Simulation summary

* layered hexagonal (held flat) AlN with B on 4.17% of the cation sites, clamped to the wurtzite phase's (0001) plane at +2% biaxial strain, one quasi-random Al46B2N48 cell: LDA (remark: not checked against measurements) relative energy (wurtzite film = 0) 268.7 meV per formula unit
* GaN:Y (8.33 cat%), layered hexagonal structure with the layers fixed flat, clamped to the wurtzite phase's (0001) plane at +1% biaxial strain, one quasi-random Ga44Y4N48 cell: r2SCAN+rVV10 (remark: not checked against measurements) relative energy (wurtzite film = 0) 461.2 meV per formula unit
* GaN:Gd (8.33 cat%), layered hexagonal structure with the layers fixed flat, clamped to the wurtzite phase's (0001) plane at -1% biaxial strain, one quasi-random Ga44Gd4N48 cell: PBEsol (remark: not checked against measurements) relative energy (wurtzite film = 0) 528.2 meV per formula unit
* AlN:In (16.7 cat%), layered hexagonal structure with the layers fixed flat, clamped to the wurtzite phase's (0001) plane at +1% biaxial strain, one quasi-random Al40In8N48 cell: r2SCAN (remark: not checked against measurements) relative energy (wurtzite film = 0) 439.4 meV per formula unit
* GaN:B (8.33 cat%), layered hexagonal structure with the layers fixed flat, clamped to the wurtzite phase's (0001) plane at -1% biaxial strain, one quasi-random Ga44B4N48 cell: HSE06 on r2SCAN+rVV10 geometries (remark: not checked against measurements) relative energy (wurtzite film = 0) 508.5 meV per formula unit
* AlN:Zn,Si (8.33 and 8.33 cat%, respectively), layered hexagonal structure with the layers fixed flat, clamped to the wurtzite phase's (0001) plane at -2% biaxial strain, one quasi-random Al40Zn4Si4N48 cell: HSE06 on r2SCAN+rVV10 geometries (remark: not checked against measurements) relative energy (wurtzite film = 0) 608.6 meV per formula unit
* AlN:Lu (16.7 cat%), layered hexagonal structure with the layers fixed flat, clamped to the wurtzite phase's (0001) plane at -2% biaxial strain, one quasi-random Al40Lu8N48 cell: PBEsol (remark: not checked against measurements) relative energy (wurtzite film = 0) 493.8 meV per formula unit
* GaN:Sc (33.3 cat%), layered hexagonal structure with the layers fixed flat, clamped to the wurtzite phase's (0001) plane at -3% biaxial strain, one quasi-random Ga32Sc16N48 cell: r2SCAN (remark: not checked against measurements) relative energy (wurtzite film = 0) 490.3 meV per formula unit
* layered hexagonal (held flat) AlN with Sc on 33.3% of the cation sites, clamped to the wurtzite phase's (0001) plane at +1% biaxial strain, one quasi-random Al32Sc16N48 cell: HSE06 on r2SCAN+rVV10 geometries (remark: not checked against measurements) relative energy (wurtzite film = 0) 166.0 meV per formula unit
* layered hexagonal (held flat) GaN with Lu on 8.33% of the cation sites, clamped to the wurtzite phase's (0001) plane at -1% biaxial strain, one quasi-random Ga44Lu4N48 cell: HSE06 on r2SCAN+rVV10 geometries (remark: not checked against measurements) relative energy (wurtzite film = 0) 563.4 meV per formula unit
* Al0.67Sc0.33N:La (16.7 cat%), layered hexagonal structure with the layers fixed flat, clamped to the wurtzite phase's (0001) plane at -2% biaxial strain, one quasi-random Al24Sc16La8N48 cell: HSE06 on r2SCAN+rVV10 geometries (remark: not checked against measurements) relative energy (wurtzite film = 0) 339.0 meV per formula unit
* Al0.67Sc0.33N:B (16.7 cat%), layered hexagonal structure with the layers fixed flat, clamped to the wurtzite phase's (0001) plane at 0% biaxial strain, one quasi-random Al24Sc16B8N48 cell: LDA (remark: not checked against measurements) relative energy (wurtzite film = 0) 181.2 meV per formula unit
* AlN:Y (16.7 cat%), layered hexagonal structure with the layers fixed flat, clamped to the wurtzite phase's (0001) plane at -2% biaxial strain, one quasi-random Al40Y8N48 cell: r2SCAN (remark: not checked against measurements) relative energy (wurtzite film = 0) 530.9 meV per formula unit
* AlN:In (8.33 cat%), layered hexagonal structure with the layers fixed flat, clamped to the wurtzite phase's (0001) plane at -2% biaxial strain, one quasi-random Al44In4N48 cell: r2SCAN (remark: not checked against measurements) relative energy (wurtzite film = 0) 640.0 meV per formula unit
* AlN:Sc (25 cat%), layered hexagonal structure with the layers fixed flat, clamped to the wurtzite phase's (0001) plane at -2% biaxial strain, one quasi-random Al36Sc12N48 cell: PBEsol (remark: not checked against measurements) relative energy (wurtzite film = 0) 392.8 meV per formula unit
* AlN:Gd (33.3 cat%), layered hexagonal structure with the layers fixed flat, clamped to the wurtzite phase's (0001) plane at +1% biaxial strain, one quasi-random Al32Gd16N48 cell: r2SCAN (remark: not checked against measurements) relative energy (wurtzite film = 0) 324.4 meV per formula unit